[r²SCAN] LaPdAuGa2 [P4/nmm]: main component Vzz of the EFG tensor at La = 4.17 ×10²¹ V/m², asymmetry parameter of the electric field gradient at La = 0.00, magnitude of the La quadrupole coupling constant = 20.8 MHz, frequency of the uppermost La NQR line = 4.45 MHz, main component Vzz of the EFG tensor at Pd = 5.47 ×10²¹ V/m², asymmetry parameter of the electric field gradient at Pd = 0.00
[r²SCAN shifted to the HSE06 gap] Tl5YF8 [I-4]: ordinary index no at 589 nm (E ⊥ c) = 2.05, refractive index nc at 589 nm = 2.06
[r²SCAN] CrCo2ZnN [P4/mmm]: main component Vzz of the EFG tensor at Cr = -6.48 ×10²¹ V/m², asymmetry parameter of the electric field gradient at Cr = 0.00, magnitude of the Cr quadrupole coupling constant = 23.5 MHz, frequency of the uppermost Cr NQR line = 11.7 MHz, main component Vzz of the EFG tensor at Co = -3.67 ×10²¹ V/m², asymmetry parameter of the electric field gradient at Co = 0.05
[r²SCAN] Co3GaN [Pm-3m]: electron occupation of the 3d subshell per cobalt atom = 7.8, cobalt 3d band centre (filled states only, Fermi level at zero) = -2.40 eV, electron occupation of the 4s subshell per gallium atom = 1.3, gallium 4s band centre (filled states only, Fermi level at zero) = -8.10 eV, electron occupation of the 4p subshell per gallium atom = 2.4, gallium 4p band centre (filled states only, Fermi level at zero) = -4.26 eV